| compound | symmetry | system | theory | ε(0) |
|---|---|---|---|---|
| CaCsCO3F | P-6m2 | on the lattice of CsSrCO3F | r²SCAN+D4 | 24.8 |
| K3RbBr4 | Cmmm | - | r²SCAN+D4 | 4.8 |
| TiLaNaO4 | P4/nmm | - | r²SCAN+D3(BJ) | 23.8 |
| Sr2BaAs2 | P-3m1 | - | DFT-PBEsol | 16.8 |